Simulation summary

compound; symmetry; system; theory; remark; result
NaTl-type ZnLi; -; -; PBEsol; not checked against measurements; "A_FS (sum of spin-up and spin-down) 36.5 Å⁻²; ⟨v_F⟩ 10.8 ×10⁵ m/s; DOS at E_F 0.305 states/(eV atom)"
non-crystalline In–Ga–Zn oxide with [In]:[Ga]:[Zn] = 3:2:1; -; "Ga atom (neighbours O at 1.88, 1.88 and 1.92 Å; H at 1.66 Å; nearest metal In at 2.96 Å; 1.66 Å from the defect) at an O vacancy holding one H (charge 0; as H on metal; the missing O was bonded to 2 In, 1 Ga and 1 Zn; nearest metals Ga at 1.9 Å, In at 2.4 Å, Zn at 2.5 Å, In at 2.6 Å and In at 3.6 Å)"; HSE06 on r²SCAN geometries; "not checked against measurements; a learned potential made the glass; it may ionize in a larger cell; this method's Ga and In couplings were 30 to 70% too small in two measured radicals; the isotropic part lacks core polarization; this form is never the stable one in HSE06"; "isotropic hyperfine coupling a_iso of gallium-69 -76.0 MHz; smallest-magnitude principal component of the ⁶⁹Ga HFC tensor -39.0 MHz; intermediate-magnitude principal value of the ⁶⁹Ga hyperfine tensor -93.0 MHz; ⁶⁹Ga hyperfine coupling A_zz (largest-magnitude principal value) -97.0 MHz"
α-Ga2O3; R-3c, no. 167; substitutional Zn impurity at the Ga site (Zn_{Ga}), charge -1, no free-carrier scattering, 1e20 defects/cm³; PBEsol (partly with r²SCAN force constants) + T-matrix and Boltzmann transport; the same calculation in r2SCAN missed its lab check on dopants that give free carriers; "mode-averaged phonon scattering rate at 1.5 THz due solely to defect-induced mass disorder 0.0011 ns⁻¹; mode-averaged phonon scattering rate at 2 THz due solely to defect-induced mass disorder 0.0040 ns⁻¹; mode-averaged phonon scattering rate at 3 THz due solely to defect-induced mass disorder 0.031 ns⁻¹; mode-averaged phonon scattering rate at 4 THz due solely to defect-induced mass disorder 0.24 ns⁻¹; mode-averaged phonon scattering rate at 6 THz due solely to defect-induced mass disorder 0.42 ns⁻¹; mode-averaged phonon scattering rate at 8 THz due solely to defect-induced mass disorder 0.54 ns⁻¹"
magnesium- and zirconium-codoped wurtzite GaN, with 8.33% and 8.33% of cation sites occupied, respectively; -; stress-free, one quasi-random Ga40Mg4Zr4N48 cell, lowest unconstrained path found for polarization reversal in 48 formula units; HSE06 on r²SCAN+rVV10 geometries; -; calculated bandgap energy (at the transition state) 2.87 eV
rock-salt LaS; Fm-3m; -; RPBE + Boltzmann transport with electron-phonon scattering; "the same calculation in r2SCAN missed its lab check on Hall coefficients for a constant mean free path; without dispersion, so weakly bound layers or chains may lie too far apart"; "low-field ordinary Hall constant at 295 K (positive if hole-like) -3.01 ×10⁻¹⁰ m³/C; lattice-scattering-limited Hall mobility at 295 K 15 cm² V⁻¹ s⁻¹"
4H-SiC; P63mc; Mg on C's site, 4H polytype, quasi-cubic (k) C site, neutral, Mg relaxed off the site, like an interstitial beside a vacancy; HSE06 (partly with r²SCAN force constants) + T-matrix; "not checked against measurements; from a small supercell, whose images affect the defect strongly"; resonance frequency for phonon scattering 5.6 THz
HCHO adsorbed on Si-terminated Mo3Si(110); -; -; detailed balance with unit sticking on rev-vdW-DF2; this method missed its lab check on binding energies; "log10 of the thermal desorption rate constant k_des in s⁻¹ at 200 °C 4.1; log10 of the thermal desorption rate constant k_des in s⁻¹ at 300 °C 6.3; log10 of the thermal desorption rate constant k_des in s⁻¹ at 400 °C 7.9"
an isolated pair of neutral Li and S atoms; -; lowest electronic state found, classical scattering by the repulsive part of the potential, S striking Li at rest, by laboratory energy; scalar-relativistic r²SCAN; not checked against measurements; "nuclear stopping cross section per target atom at a projectile energy of 562 eV 228 eV Å²; nuclear stopping cross section per target atom at a projectile energy of 1686 eV 332 eV Å²; nuclear stopping cross section per target atom at a projectile energy of 5620 eV 407 eV Å²; nuclear stopping cross section per target atom at a projectile energy of 16859 eV 375 eV Å²"